DFT results

r2SCAN+rVV10 on r2SCAN geometries predicts that one impact of a neutral 6.8 eV Xe atom on bare (111) face of Pt (incidence angle 30° from the surface normal, impact parameters 1.38 and 1.12 Å to two top-layer Pt atoms, slab at 0 K, at peak force on the projectile) (remark: not checked against measurements; one trajectory, not a mean) has a potential energy referenced to the undisturbed surface and a distant projectile of 2.91 eV.
HSE06 on r2SCAN geometries gives one impact of a neutral 15 eV Ar atom on Si(100)-(2×1), with one Cl on each dimer atom (incident along the normal, aimed at a point 0.1 Å from the middle of the widest gap between the top atoms, on a line that passes 1.90 Å from Si 1.2 Å below the top and 0.15 Å from Si 2.5 Å below the top, slab at 0 K, at the moment of the greatest force on the projectile) (remark: not checked against measurements; one trajectory, not a mean) a potential energy referenced to the undisturbed surface and a distant projectile of 9.46 eV.
RPBE on r2SCAN geometries predicts that one impact of a neutral 15 eV He atom on bare (100) face of W (incident along the normal, on a line that passes 1.46 Å from W at the top and 1.59 Å from W at the top, slab at 0 K, at the moment of the greatest force on the projectile) (remark: not checked against measurements; one trajectory, not a mean) has a potential energy referenced to the undisturbed surface and a distant projectile of 13.75 eV.
RPBE on r2SCAN geometries gives one impact of a neutral 25 eV H atom on bare monoclinic HfO2(-111) slab (incident along the normal, aimed at a point 0.1 Å from the highest Hf atom, on a line that passes 1.69 Å from O at the top and 0.10 Å from Hf 0.9 Å below the top, slab at 0 K, at the moment of the greatest force on the projectile) (remark: not checked against measurements; one trajectory, not a mean) a potential energy referenced to the undisturbed surface and a distant projectile of 24.68 eV.